Computed values

TiMoPtNi [Pmmm], constrained to the VMoPtNi lattice
functional: TM
N(E) within ~0.2 eV of EF: 0.713 states/eV per atom
mean Fermi velocity ⟨vF⟩: 4.027 10⁵ m/s
maximum local spin moment: 0.002 Bohr magnetons